compound  space group  case  method  ionization energy [eV]  experiment
In2AlPAs2  Cm  (010) surface, 4.2 Å film  PBEsol+D3(BJ)  5.3  -
TiSiC2  P3m1  (11-20) face, 8.0 Å thin film  hybrid DFT (HSE06)  4.5  -
3C-silicon carbide  F-43m  (110) face, H-terminated 6.2 Å slab  HSE06@PBE  5.8  -
wurtzite CdS  P63mc  (10-10) surface, 7.2 Å film  DFT-PBEsol  5.9  CdS (P63mc): ionisation energy = 7.21 eV